{"compound": "LaScAl4", "space_group": "C2/m", "method": "r2SCAN meta-GGA", "electronic density of states near the Fermi level (within about 0.4 eV) [states/eV per atom]": 0.539}
{"compound": "cubic potassium copper trifluoride", "system": "neutral F vacancy (V_F), 40-atom cell", "method": "r²SCAN+D4", "electronic density of states near the Fermi level (within about 0.4 eV) [states/eV per atom]": 0.327}